Computed values

SiH2Cl2 adsorbed on Si-terminated CoSi2(111) precovered with 2.7 Me-amd per nm², 1.49 nm² cell, Me-amd: N,N'-dimethylacetamidinate; rev-vdW-DF2 (remark: the layer has a lower arrangement that the search missed); Bader net charge Q_ads: -0.12 e; Δφ on adsorption: 0.54 eV; maximum harmonic vibrational wavenumber of the adsorbate: 2255 cm^-1
Ti(OiPr)4 adsorbed on bare Pt(111), molecular adsorption, coverage 0.60 nm⁻²; r²SCAN+rVV10 (remark: the program warned about an electronic state); sum of the net atomic Bader charges over the adsorbate: 0.23 e; ΔΦ: -1.07 eV
chd adsorbed on Rh(111) precovered with 1.9 (EtCp) per nm², 1.57 nm² cell, chd: 1,3-cyclohexadiene; rev-vdW-DF2; Bader net charge Q_ads: -0.26 e; Δφ on adsorption: -0.07 eV; maximum harmonic vibrational wavenumber of the adsorbate: 3034 cm^-1
Mo(CO) adsorbed on Mo/Si-terminated tetragonal MoSi2(110); rev-vdW-DF2 (remark: some starts fell apart, so it may be short-lived); Bader net charge Q_ads: -0.57 e; ΔWF on adsorption, 1.25 nm² per adsorbate: 0.04 eV; maximum harmonic vibrational wavenumber of the adsorbate: 1573 cm^-1
SiH3SiHSiH3 adsorbate on Si-terminated Mo3Si(110) bearing 7.4 Br atoms nm⁻², 1.35 nm² of surface per periodic cell; rev-vdW-DF2 (remark: the layer rearranges into a higher form than its reference, and a lower one may exist); Bader net charge Q_ads: 0.11 e; Δφ on adsorption: -0.14 eV; maximum harmonic vibrational wavenumber of the adsorbate: 2188 cm^-1
H2O2 on the fully Si–H terminated Si(110) surface, molecular adsorption, coverage 0.80 nm⁻²; r²SCAN+rVV10 (remark: at best metastable, as a reacted form is lower in r2SCAN+rVV10); sum of the net atomic Bader charges over the adsorbate: -0.02 e; vacuum level shift ΔE_vac due to adsorption: 0.47 eV
C2 on Al/Cu-terminated θ-CuAl2(101); rev-vdW-DF2 (remark: the surface itself rearranges); Bader net charge Q_ads: -2.40 e; ΔWF on adsorption, 1.41 nm² per adsorbate: -0.05 eV; maximum harmonic vibrational wavenumber of the adsorbate: 1441 cm^-1
CH3CH(CH3)OH on PF3-precovered Ir(111) (2.9 PF3/nm²), 1.03 nm² of surface per periodic cell; rev-vdW-DF2; Bader net charge Q_ads: 0.12 e; Δφ on adsorption: -0.74 eV; maximum harmonic vibrational wavenumber of the adsorbate: 3547 cm^-1
NiCl adsorbate on the Al/Ni-terminated NiAl(110) slab with a pre-existing Ni adlayer of 22.4 atoms nm⁻², 0.94 nm² of surface per periodic cell; rev-vdW-DF2 (remark: the surface itself rearranges; the layer rearranges into a higher form than its reference, and a lower one may exist; an adsorbed state may be short-lived); Bader net charge Q_ads: -0.32 e; Δφ on adsorption: -0.16 eV; maximum harmonic vibrational wavenumber of the adsorbate: 264 cm^-1
MoO2Br adsorbed on Mo(110) already carrying 10.7 O adatoms per square nanometre, 1.12 nm² of surface per periodic cell; rev-vdW-DF2 (remark: the layer rearranges into a higher form than its reference, and a lower one may exist; the layer has a lower arrangement that the search missed); Bader net charge Q_ads: -1.35 e; Δφ on adsorption: -0.23 eV; maximum harmonic vibrational wavenumber of the adsorbate: 558 cm^-1
RhCl adsorbed on Al/Rh-terminated RhAl(110) precovered with 5.9 Al(CH3) per nm², 1.01 nm² cell; rev-vdW-DF2; Bader net charge Q_ads: -2.02 e; Δφ on adsorption: 0.82 eV; maximum harmonic vibrational wavenumber of the adsorbate: 326 cm^-1
O2 on an initially clean, non-crystalline HfO2 surface, molecular adsorption, coverage 0.84 nm⁻²; r²SCAN+rVV10 (remark: one small patch, and a learned potential made the glass); sum of the net atomic Bader charges over the adsorbate: -0.01 e; vacuum level shift ΔE_vac due to adsorption: -0.26 eV; size of the Hirshfeld-partitioned spin moment on the adsorbed species: 1.91 μ_B
HCOO on PF3-precovered Ru(0001) (2.9 PF3/nm²), 1.02 nm² of surface per periodic cell; rev-vdW-DF2; Bader net charge Q_ads: -0.56 e; Δφ on adsorption: -0.29 eV; maximum harmonic vibrational wavenumber of the adsorbate: 2973 cm^-1
F2 adsorbate on hydroxylated hexagonal wurtzite ZnO(10-10) with surface densities of 3.0 nm⁻² terminal OH, 3.0 nm⁻² bridging OH and 3.0 nm⁻² H2O, molecular adsorption, coverage 0.75 nm⁻²; r²SCAN+rVV10 (remark: at best metastable, as a reacted form is lower in r2SCAN+rVV10); sum of the net atomic Bader charges over the adsorbate: -0.19 e; vacuum level shift ΔE_vac due to adsorption: 0.38 eV
Ru(CO)5 on the C2H5-modified RuAl(100) slab (aluminum termination, initial C2H5 surface density 5.0 per nm²), 1.61 nm² of surface per periodic cell; rev-vdW-DF2; Bader net charge Q_ads: -3.39 e; Δφ on adsorption: 0.43 eV; maximum harmonic vibrational wavenumber of the adsorbate: 2039 cm^-1
W(cyclo[CCHCHCHCHCH]) adsorbed on Si-terminated tetragonal WSi2(112) precovered with 14.5 Si per nm², 1.24 nm² of surface per periodic cell; rev-vdW-DF2 (remark: the surface itself rearranges; the layer rearranges into a higher form than its reference, and a lower one may exist; the search may have missed a lower arrangement of the layer); Bader net charge Q_ads: -0.34 e; Δφ on adsorption: -0.69 eV; maximum harmonic vibrational wavenumber of the adsorbate: 3108 cm^-1
SiH3 adsorbed on Si-terminated NbSi2(10-12) precovered with 7.8 CH3 per nm², 1.53 nm² cell; rev-vdW-DF2 (remark: the surface itself rearranges; the layer rearranges into a higher form than its reference, and a lower one may exist; may include a further rebuilding of the surface); Bader net charge Q_ads: -0.45 e; Δφ on adsorption: 0.06 eV; maximum harmonic vibrational wavenumber of the adsorbate: 2051 cm^-1
CH3 on the Ni-terminated (100) surface of δ-Ni2Si (axes b < a < c) bearing 5.7 CO species per nm², 1.05 nm² of surface per periodic cell; rev-vdW-DF2; Bader net charge Q_ads: -0.57 e; Δφ on adsorption: -0.13 eV; maximum harmonic vibrational wavenumber of the adsorbate: 3032 cm^-1
AlH3(N(CH3)3) adsorbed on Al/Ir-terminated IrAl(110) precovered with 6.8 Cl per nm², 1.02 nm² of surface per periodic cell; rev-vdW-DF2 (remark: it may split as it lands); Bader net charge Q_ads: 0.84 e; Δφ on adsorption: -1.40 eV; maximum harmonic vibrational wavenumber of the adsorbate: 3059 cm^-1
Ni(CH2CHCH2)2 adsorbate on Si-terminated NiSi2(111) bearing 15.6 Ni atoms nm⁻², 1.15 nm² of surface per periodic cell; rev-vdW-DF2 (remark: an adsorbed state may be short-lived); Bader net charge Q_ads: -0.27 e; Δφ on adsorption: -0.75 eV; maximum harmonic vibrational wavenumber of the adsorbate: 3106 cm^-1
SiHI2 adsorbed on Co/Si-terminated CoSi(100) precovered with 3.2 Me-amd per nm², 1.56 nm² cell, Me-amd: N,N'-dimethylacetamidinate; rev-vdW-DF2 (remark: the layer has a lower arrangement that the search missed); Bader net charge Q_ads: -0.39 e; Δφ on adsorption: 0.90 eV; maximum harmonic vibrational wavenumber of the adsorbate: 2104 cm^-1
H2 adsorbed on Si-terminated MnP-type RhSi(011) (axes b < a < c) precovered with 12.6 Si per nm², 1.58 nm² cell; rev-vdW-DF2 (remark: the search may have missed a lower arrangement of the layer); Bader net charge Q_ads: -0.01 e; Δφ on adsorption: 0.00 eV; maximum harmonic vibrational wavenumber of the adsorbate: 4263 cm^-1
Si2Cl6/β-Si3N4(0001) (clean surface), molecular adsorption, coverage 0.67 nm⁻²; r²SCAN+rVV10 (remark: partly dissociated, with a bond stretched by over 18%; the surface is metastable, as it has a lower form; at best metastable, as a reacted form is lower in r2SCAN+rVV10); sum of the net atomic Bader charges over the adsorbate: -0.06 e; vacuum level shift ΔE_vac due to adsorption: 0.31 eV
atomic Ru adsorbed on Ru/Si-terminated CsCl-type RuSi(110) precovered with 12.3 Si per nm², 0.97 nm² of surface per periodic cell; rev-vdW-DF2 (remark: the surface itself rearranges); Bader net charge Q_ads: -0.92 e; Δφ on adsorption: 0.04 eV; maximum harmonic vibrational wavenumber of the adsorbate: 213 cm^-1